DFT results

According to LDA, Zr2Si2TeSe (P4mm) (-1% biaxial strain in the (110) plane) has a mean density of states in a window of roughly ±0.2 eV centred on E_F of 0.142 states/eV per atom.
At the rev-vdW-DF2 level, ScZrP2 (P4/mmm) shows a mean density of states in a window of roughly ±0.2 eV centred on E_F of 0.356 states/eV per atom and a mean Fermi velocity ⟨v_F⟩ of 6.854 10⁵ m/s.
According to r2SCAN, Hf2SnN (P6_3/mmc) (in the Hf2GeN lattice) has a mean density of states in a window of roughly ±0.2 eV centred on E_F of 0.348 states/eV per atom.
At the OFR2 level, MoSi2-type Au2Al (+1.6% strain along [110], no Poisson relaxation) shows a mean density of states in a window of roughly ±0.2 eV centred on E_F of 0.243 states/eV per atom, a mean Fermi velocity ⟨v_F⟩ of 11.57 10⁵ m/s, a strain energy of 2.333 meV atom⁻¹ and a uniaxial normal stress (compression negative) of 2.783 GPa.